DFT results

amorphous Al<sub>2</sub>O<sub>3</sub> with no surface termination, one impact of a neutral 35 eV Ar atom, along the normal, targeting a point 0.1 Å from the highest Al, on a line 0.10 Å from Al 0.5 Å below the top and 1.69 Å from O at the top, slab at 0 K by PBEsol on r2SCAN geometries (remark: not checked against measurements; one trajectory, not a mean; a learned potential made the glass) => net energy change of the relaxed slab plus any departed species at rest, relative to the pristine slab and the free projectile 0.21 eV